Calculated properties

When an O atom (bonded to 2 In, 1 Ga and 1 Zn; 2.68 Å from the defect) at an O vacancy holding one H (charge -1; as H on metal; the missing O was bonded to 2 In, 1 Ga and 1 Zn; nearest metals Zn at 1.8 Å, Ga at 1.9 Å, In at 2.0 Å, In at 2.6 Å and In at 3.8 Å) in a-InGaZnO₄ at a low density of 5.24 g/cm³ is calculated with LAK on r2SCAN geometries (remark: such values missed their lab check; a learned potential made the glass; it may ionize in a larger cell; metals trap two of the electrons, and in HSE06 such forms are almost never as stable as charge +1), the quadrupole coupling C_Q of ¹⁷O is 2.84 MHz.